DFT results

| Crystal | Symmetry | Case | Method | Remark | Theoretical smallest direct gap [eV] |
|---|---|---|---|---|---|
| Pb2CdS3 | I4/mmm, No. 139 | biaxial ε∥ = +1.5%, (110) plane | LDA (VWN) | doubtful: the gap is so narrow that the bands may be crossed or inverted | 0.944 |